| Crystal | System | Method | Remark | E − E_Pca2_1 [meV per formula unit] |
|---|---|---|---|---|
| tetragonal (P42/nmc) ZrO2 with Al on 12.5% of the cation sites and Ta on 12.5% of the cation sites | stress-free, one quasi-random Zr24Al4Ta4O64 cell | GGA-PBEsol | the same calculation in r2SCAN+rVV10 missed its lab check; the tetragonal cell is distorted, and is tetragonal only on average | -17.7 |
| t-phase ZrO2 (P42/nmc) doped with 12.5% Sc (cation-site basis) and 6.25% F (anion-site basis) | unstressed, disorder represented by a single Zr28Sc4O60F4 quasirandom cell | LDA | the same calculation in r2SCAN+rVV10 missed its lab check | 20.2 |
| antipolar Pbca phase of HfO2 with 12.5% cation-site Y and 6.25% anion-site F substitution | unstressed, disorder represented by a single Hf28Y4O60F4 quasirandom cell | r2SCAN+rVV10 | not checked against measurements | -15.4 |
| antipolar orthorhombic (Pbca) HfO2 doped with 25 cat.% Ti | unstressed, disorder represented by a single Hf24Ti8O64 quasirandom cell | r2SCAN+rVV10 | not checked against measurements | -11.5 |
| tetragonal (P42/nmc) HfO2 with Te on 6.25% of the cation sites | stress-free, one quasi-random Hf30Te2O64 cell | LDA | the same calculation in r2SCAN+rVV10 missed its lab check; the tetragonal cell is distorted, and is tetragonal only on average | 72.6 |
| Mg-substituted Pbca HfO2 (antipolar orthorhombic), Mg/(all cations) = 9.38%, compensating O vacancy site fraction = 4.69% | unstressed, disorder represented by a single Hf29Mg3O61 quasirandom cell | LDA | not checked against measurements | -14.0 |
| HfO2 with the monoclinic P21/c structure, Pb acceptors on 6.25% of the cation sublattice, O-site vacancies (3.12%) providing charge compensation | unstressed, disorder represented by a single Hf30Pb2O62 quasirandom cell | LDA | not checked against measurements | -13.9 |
| Sn-doped m-HfO2 (P21/c), 18.8 cat% Sn | unstressed, disorder represented by a single Hf26Sn6O64 quasirandom cell | HSE06 on r2SCAN+rVV10 geometries | not checked against measurements | -59.0 |